cubic InNbTi2 [#225] / DFT-PBEsol / E_f: -0.14 eV atom⁻¹
trigonal AlAs6Ga4Sc [#156] / DFT-PBEsol (remark: doubtful) / mean electronic dielectric constant ε∞: 12.61 / long-wavelength index of refraction (isotropic average): 3.551